Computed values

Compound & Theory & Remark & Result \\
\hline
film of tetragonal TiAlN$_2$(001) [rock salt (100)] on cubic Mg$_2$Sn(111) & r2SCAN+rVV10 & this method failed a lab check: work of separation & work of separation 1.01 J/m² \\
tetragonal Ba$_2$Nb$_5$O$_9$(001) on top of orthorhombic Zn$_2$SnO$_4$(010) [spinel (110)] & r2SCAN+rVV10 with HSE06 band edges & this method failed a lab check: a barrier's change between two metals on one substrate & Schottky barrier to the conduction band 0.119 eV; Schottky barrier to the valence band 2.70 eV \\
phosphorene monolayer/Mo(110) interface & r2SCAN+rVV10 with HSE06 band edges & the sheet didn't stay whole; this method failed a lab check: a barrier's change between two contacts, against spectra & Schottky barrier to the conduction band 0.628 eV; Schottky barrier to the valence band 0.889 eV \\
Hg0.3125Zn0.625Cd0.0625S0.625Se0.375/Hg0.3125Zn0.6875S0.9375Se0.0625 on ZnSe(110) & HSE06 + SOC & - & CBM of the second layer relative to the first layer 0.0312 eV; VBM of the first layer relative to the second layer 0.166 eV; calculated E$_g$(first layer) 1.69 eV; calculated E$_g$(second layer) 1.88 eV \\